Computed values

* AlSc2YN4 (space group P4mm): MACE-MPA-0 (machine-learned potential) (remark: without LO-TO splitting) highest optical phonon frequency at Γ 658 cm⁻¹
* Cu2ClI (space group Amm2): r2SCAN+rVV10 computed Eg^dir 1.666 eV